formula, symmetry, case, theory, result
AgIn, -, "(100) film, about 12 Å thick ({101} on the underlying tetragonal axes), with Sn for the outermost In", PBE, mean nearest-neighbor separation 2.936 Å; separation of the outermost nuclei along the surface normal 9.969 Å; nearest-neighbor distance between a substituted site and the rest of the film 3.068 Å
IrGe, Pnma, "(010) surface, 3.6 Å film", r2SCAN, mean nearest-neighbor separation 2.420 Å; film thickness (nucleus to nucleus) 2.420 Å; shortest nearest-neighbor distance 2.420 Å
Ti₂N₂O, Cc, "(010) facet, d_slab = 5.2 Å", PBE, mean nearest-neighbor separation 1.876 Å; film thickness (nucleus to nucleus) 4.341 Å; shortest nearest-neighbor distance 1.825 Å
Pd2GaSb, -, "(100) film, about 7 Å thick (on the ordered crystal's own axes), with As for the outermost Sb", PBEsol, mean nearest-neighbor separation 2.482 Å; separation of the outermost nuclei along the surface normal 6.135 Å; nearest-neighbor distance between a substituted site and the rest of the film 2.423 Å
Ni₃Zn₂Al intermetallic, P4/mmm, "(101) facet, d_slab = 8.0 Å", PBE, mean nearest-neighbor separation 2.447 Å; film thickness (nucleus to nucleus) 6.914 Å; shortest nearest-neighbor distance 2.392 Å
Cu₃Sn intermetallic, P6₃/mmc, "(0001) facet, d_slab = 4.3 Å", PBE, mean nearest-neighbor separation 2.626 Å; film thickness (nucleus to nucleus) 2.498 Å; shortest nearest-neighbor distance 2.565 Å
BaSb2O6, P-31m, "(11-20) surface, 8.1 Å film", PBE, mean nearest-neighbor separation 2.038 Å; film thickness (nucleus to nucleus) 7.515 Å; shortest nearest-neighbor distance 1.863 Å
RuAl2, I4/mmm, "(100) surface, 6.2 Å film", r2SCAN, mean nearest-neighbor separation 2.519 Å; film thickness (nucleus to nucleus) 4.599 Å; shortest nearest-neighbor distance 2.471 Å
hexagonal Eu₂O₃, -, "(0001) facet, d_slab = 6.0 Å", PBE, mean nearest-neighbor separation 2.345 Å; film thickness (nucleus to nucleus) 4.193 Å; shortest nearest-neighbor distance 2.276 Å
cobalt nickel silicide (CoNi₂Si₆), Immm, "(100) facet, d_slab = 5.6 Å", LDA, mean nearest-neighbor separation 2.281 Å; film thickness (nucleus to nucleus) 3.820 Å; shortest nearest-neighbor distance 2.247 Å
CsCl-type LiHg, Pm3̄m, "(110) facet, d_slab = 6.9 Å", r2SCAN, mean nearest-neighbor separation 2.829 Å; film thickness (nucleus to nucleus) 4.839 Å; shortest nearest-neighbor distance 2.805 Å
HfTaN2, P-6m2, "(11-20) surface, 7.6 Å film", PBE, mean nearest-neighbor separation 2.121 Å; film thickness (nucleus to nucleus) 6.080 Å; shortest nearest-neighbor distance 2.016 Å
TeSe₅, C2, "(100) facet, d_slab = 5.3 Å", PBEsol, mean nearest-neighbor separation 2.552 Å; film thickness (nucleus to nucleus) 3.040 Å; shortest nearest-neighbor distance 2.433 Å
tungsten molybdenum oxide (WMoO₆), Pm, "sheet, 2-layer stack", rev-vdW-DF2, mean nearest-neighbor separation 1.787 Å; separation of the outermost nuclei along the surface normal 13.56 Å; mean spacing of neighbouring layers 7.211 Å
TiGeO₄, P4̄2₁m, "(001) facet, d_slab = 17.6 Å", PBEsol, mean nearest-neighbor separation 1.873 Å; film thickness (nucleus to nucleus) 16.19 Å; shortest nearest-neighbor distance 1.820 Å
hafnium molybdenum nitride (HfMoN₂), Pnnm, "(100) facet, d_slab = 7.5 Å", PBEsol, mean nearest-neighbor separation 2.147 Å; film thickness (nucleus to nucleus) 6.193 Å; shortest nearest-neighbor distance 2.085 Å
InBNSb, R3m, "(112̄0) facet, d_slab = 9.0 Å", PBEsol, mean nearest-neighbor separation 1.836 Å; film thickness (nucleus to nucleus) 7.771 Å; shortest nearest-neighbor distance 1.352 Å
ruthenium nickel silicide (RuNiSi₄), P4/mmm, "(101) facet, d_slab = 12.8 Å", PBE, mean nearest-neighbor separation 2.328 Å; film thickness (nucleus to nucleus) 10.84 Å; shortest nearest-neighbor distance 2.277 Å
cerium iron nickel silicide (CeFeNiSi), Cmcm, "(001) facet, d_slab = 4.0 Å", PBE, mean nearest-neighbor separation 2.250 Å; film thickness (nucleus to nucleus) 2.822 Å; shortest nearest-neighbor distance 2.211 Å
gallium aluminum phosphide (GaAl₂P₃), -, "(010) film, thickness ≈ 12 Å, indexed as {110} in the underlying cubic cell, Sb substituted for the outermost P", PBEsol, mean nearest-neighbor separation 2.384 Å; separation of the outermost nuclei along the surface normal 10.89 Å; nearest-neighbor distance between a substituted site and the rest of the film 2.562 Å
bcc In, -, "(001) facet, d_slab = 9.5 Å", PBE, mean nearest-neighbor separation 3.238 Å; film thickness (nucleus to nucleus) 7.192 Å; shortest nearest-neighbor distance 3.222 Å
pyrite-type RuS₂, -, "(001) facet, d_slab = 5.6 Å", r2SCAN, mean nearest-neighbor separation 2.205 Å; film thickness (nucleus to nucleus) 4.014 Å; shortest nearest-neighbor distance 2.182 Å
LuNiZnIn intermetallic, F4̄3m, "(110) facet, d_slab = 4.6 Å", PBEsol, mean nearest-neighbor separation 2.598 Å; film thickness (nucleus to nucleus) 2.888 Å; shortest nearest-neighbor distance 2.518 Å
scandium aluminum indium nitride (Sc₂AlInN₄), Cm, "(010) facet, d_slab = 7.8 Å", PBEsol, mean nearest-neighbor separation 2.049 Å; film thickness (nucleus to nucleus) 6.416 Å; shortest nearest-neighbor distance 1.859 Å